r²SCAN+rVV10//rev-vdW-DF2 run on reaction Mo((CH3)3CN)2Cl2(g) + CH3CH(CH3)OH(g) → Mo(s) + 2 CH3C(CH2)CH3(g) + CH3C(CH3)O(g) + H2(g) + N2(g) + 2 HCl(g) (remark: this method missed its lab check, putting depositions too far uphill) finished: electronic reaction energy = 4.03 eV, reaction free energy with each gas at 1 bar (200 °C) = -0.18 eV, reaction free energy with each gas at 1 bar (300 °C) = -0.92 eV, reaction free energy with each gas at 1 bar (400 °C) = -1.66 eV
rev-vdW-DF2 run on reaction Ru(dmpd)2(g) + 4 chd(g) → Ru(s) + 4 cyclo[CH2CH2CH2CH2CHCH](g) + 7/3 C6H6(g), chd: 1,3-cyclohexadiene, dmpd: 2,4-dimethylpentadienyl (remark: this method missed its lab check, putting depositions too far uphill) finished: electronic reaction energy = -4.48 eV, reaction free energy with each gas at 1 bar (200 °C) = -5.02 eV, reaction free energy with each gas at 1 bar (300 °C) = -5.15 eV, reaction free energy with each gas at 1 bar (400 °C) = -5.27 eV
rev-vdW-DF2 run on the reaction Ir(MeCp)(cod)(g) + 9/2 chd(g) → Ir(s) + 9/2 C6H6(g) + 7 C2H4(g), chd: 1,3-cyclohexadiene, cod: 1,5-cyclooctadiene (remark: this method missed its lab check, putting depositions too far uphill) finished: electronic reaction energy = 0.84 eV, reaction free energy with each gas at 1 bar (200 °C) = -4.35 eV, reaction free energy with each gas at 1 bar (300 °C) = -5.33 eV, reaction free energy with each gas at 1 bar (400 °C) = -6.30 eV
rev-vdW-DF2 run on reaction Ti(N(CH3)2)4(g) + 7 AlH3(N(CH3)3)(g) → Al3Ti(s) + 4 AlH2(N(CH3)2)(g) + 7 N(CH3)3(g) + 13/2 H2(g) (remark: this method missed its lab check, putting depositions too far uphill) finished: electronic reaction energy = 2.21 eV, reaction free energy with each gas at 1 bar (200 °C) = -4.01 eV, reaction free energy with each gas at 1 bar (300 °C) = -5.20 eV, reaction free energy with each gas at 1 bar (400 °C) = -6.39 eV
r²SCAN+rVV10//rev-vdW-DF2 run on the reaction Rh(C2H4)2(acac)(g) + 3 H2O(g) → Rh(s) + 2 C2H4(g) + 5 CO(g) + 13/2 H2(g), acac: acetylacetonate (remark: this method missed its lab check, putting depositions too far uphill) finished: electronic reaction energy = 9.44 eV, reaction free energy with each gas at 1 bar (200 °C) = 1.52 eV, reaction free energy with each gas at 1 bar (300 °C) = 0.21 eV, reaction free energy with each gas at 1 bar (400 °C) = -1.10 eV
rev-vdW-DF2 run on reaction Co(tmeda)Cl2(g) + 8/3 SiH4(g) → CoSi2(s) + tmeda(g) + 2/3 SiHCl3(g) + 5 H2(g), tmeda: tetramethylethylenediamine (remark: this method missed its lab check, putting depositions too far uphill) finished: electronic reaction energy = -2.81 eV, reaction free energy with each gas at 1 bar (200 °C) = -4.50 eV, reaction free energy with each gas at 1 bar (300 °C) = -4.81 eV, reaction free energy with each gas at 1 bar (400 °C) = -5.12 eV